r2SCAN meta-GGA gives a B20 RuGe(110) slab (Ge termination above RuGe) an outer atoms move out from slab middle (Ge) of -0.04 Å. r2SCAN meta-GGA gives a K1 Na1 Nb1 O5 Pr1(001) slab in No. 129 (half a layer of K termination above O) an outer atoms move out from slab middle (K) of -0.40 Å. r2SCAN meta-GGA predicts that a Ba1 P2 Pd2 Sr1(0001) slab in No. 164 (half a layer of Ba termination above PdP) has an outer atoms move out from slab middle (Ba) of -0.39 Å. r2SCAN meta-GGA predicts that a half-Heusler MgPtSb(100) slab (half a layer of Pt termination above MgSb) has an outer atoms move out from slab middle (Pt) of -0.42 Å. r2SCAN meta-GGA gives a C3 Cr2 Y2(100) slab in No. 12 (half a layer of C termination above Y) an outer atoms move out from slab middle (C) of -0.22 Å. r2SCAN meta-GGA predicts that a Cl1 O3 Se1 Tm1(101) slab in No. 62 (O (out of SeO) termination above Se (out of SeO) and Cl) has an outer atoms move out from slab middle (O) of -0.08 Å. r2SCAN meta-GGA gives an Ag3 Bi1 S3(11-20) slab in No. 161 (Ag termination above AgS<sub>2</sub>) an outer atoms move out from slab middle (Ag) of -0.75 Å. r2SCAN meta-GGA gives an Al1 Y2(001) slab in No. 62 (Y termination above Al) an outer atoms move out from slab middle (Y) of -0.07 Å. r2SCAN meta-GGA predicts that a Cr5 Se8(20-1) slab in No. 12 (Se termination above Cr, Se and Se) has an outer atoms move out from slab middle (Se) of -0.02 Å. r2SCAN meta-GGA predicts that an Ag2 Cr3 Ni1 Se8(0001) slab in No. 166 (half a layer of Ni termination above Ag) has an outer atoms move out from slab middle (Ni) of -1.80 Å. r2SCAN+rVV10 gives a Ba1 P2(001) slab in No. 14 (P termination above Ba and P) an outer atoms move out from slab middle (P) of 0.02 Å. r2SCAN+rVV10 gives a Pd1 Te2 Y6(101) slab in No. 62 (Y termination above Y and Y) an outer atoms move out from slab middle (Y) of -0.08 Å.